DFT results

When ML WSe2/Bi(01-12) is calculated with r2SCAN+rVV10 with HSE06 band edges (remark: this method failed a lab check: a barrier's change between two contacts, against spectra), the Schottky barrier Φ_n is 0.694 eV and the Schottky barrier Φ_p is 1.055 eV.